Simulation summary

Within r²SCAN+rVV10, monoclinic AuRuF7 [P2_1, #4] is found to have a ρ_calc of 5.67 g/cm3, a signed distance to the hull of all other phases (positive above) of 5 meV/atom and an atomisation energy per atom of 3.50 eV per atom.
Within r2SCAN meta-GGA, rhombohedral ScInO3 [R3c, #161] is found to have a ρ_calc of 5.64 g/cm3 and an atomisation energy per atom of 5.80 eV per atom.
Within r²SCAN+rVV10, zincblende MgSe is found to have a ρ_calc of 3.29 g/cm3 and an atomisation energy per atom of 3.71 eV per atom. When MgSe (cubic) is measured, the density is 4.2 g/cm³. When MgSe (phase not stated) is measured, the cohesive energy is 662 kJ/mol (heats of formation).
trigonal FeHfNS2 [P321, #150] was studied in r²SCAN+rVV10, where its ρ_calc equals 6.61 g/cm3, its signed distance to the hull of all other phases (positive above) equals 65 meV/atom and its atomisation energy per atom equals 5.75 eV per atom.
trigonal GeRuO3 [P-3m1, #164] was studied in r2SCAN meta-GGA, where its ρ_calc equals 6.32 g/cm3, its signed distance to the hull of all other phases (positive above) equals 218 meV/atom, its atomisation energy per atom equals 4.97 eV per atom and its density of states at the Fermi level equals 0.16 per eV per atom.
Within r2SCAN meta-GGA, FeGe2 [Pmmm] is found to have a ρ_calc of 7.29 g/cm3, an atomisation energy per atom of 4.00 eV per atom and a density of states at the Fermi level of 0.32 per eV per atom. In experiments on FeGe2 (tetragonal, I4/mcm), the density is 7.7 g/cm³.
monoclinic Cs4MnFe3O8 [C2, #5] was studied in HSE06 hybrid DFT, where its ρ_calc equals 5.00 g/cm3 and its signed distance to the hull of all other phases (positive above) equals 44 meV/atom.
tetragonal ZrOSe [P4/nmm, #129] was studied in vdW-DF-cx, where its ρ_calc equals 6.24 g/cm3 and its signed distance to the hull of all other phases (positive above) equals 20 meV/atom.
hexagonal FeNiP [P-62m, #189] was studied in r2SCAN meta-GGA, where its ρ_calc equals 7.16 g/cm3, its signed distance to the hull of all other phases (positive above) equals 12 meV/atom, its atomisation energy per atom equals 4.66 eV per atom and its density of states at the Fermi level equals 0.42 per eV per atom.
In6O8(O2) [P21/c] was studied in r2SCAN meta-GGA, where its ρ_calc equals 6.89 g/cm3, its signed distance to the hull of all other phases (positive above) equals 127 meV/atom and its atomisation energy per atom equals 4.29 eV per atom.
triclinic Sc6Si [P-1, #2] (nonmagnetic calculation) was studied in r2SCAN meta-GGA, where its ρ_calc equals 3.09 g/cm3, its atomisation energy per atom equals 4.35 eV per atom and its density of states at the Fermi level equals 1.389 per eV per atom.
monoclinic La2NiSnS6 [P2_1/c, #14] was studied in r²SCAN+rVV10, where its ρ_calc equals 5.10 g/cm3, its signed distance to the hull of all other phases (positive above) equals 67 meV/atom and its atomisation energy per atom equals 5.02 eV per atom.
Within r2SCAN meta-GGA, monoclinic La2MoO6 [Pm, #6] (nonmagnetic calculation) is found to have a ρ_calc of 6.42 g/cm3 and an atomisation energy per atom of 6.24 eV per atom.
Within r2SCAN meta-GGA, YW4B [Pmmn] is found to have a ρ_calc of 14.05 g/cm3, a signed distance to the hull of all other phases (positive above) of 38 meV/atom, an atomisation energy per atom of 7.16 eV per atom and a density of states at the Fermi level of 0.40 per eV per atom.
Within r2SCAN meta-GGA, orthorhombic Y3HfPt4PbBi3 [I222, #23] is found to have a ρ_calc of 11.67 g/cm3, a signed distance to the hull of all other phases (positive above) of 14 meV/atom, an atomisation energy per atom of 5.33 eV per atom and a density of states at the Fermi level of 0.00 per eV per atom.
orthorhombic CuPO4 [Pnma, #62] was studied in r²SCAN+U, where its ρ_calc equals 3.40 g/cm3.